First-principles data

Formula; Functional; Remark; dTS(Ti-C), breaking bond [Å]; Modulus of the imaginary harmonic frequency of the transition structure on a rigid slab [cm^-1]; Total net Bader charge of the adsorbed species in the TS geometry [e]; ZPE correction to Ea,fwd [eV]
fragmentation of Ti(CH3C(CH2)CH3)(CH3)Cl2 into Ti(CH3)Cl2 and CH3C(CH2)CH3 (all adsorbed) on the aluminum-terminated (110) facet of Al3Ti; rev-vdW-DF2; the saddle is mainly another motion than the bond's breaking; 2.79; 44; -2.42; 0.00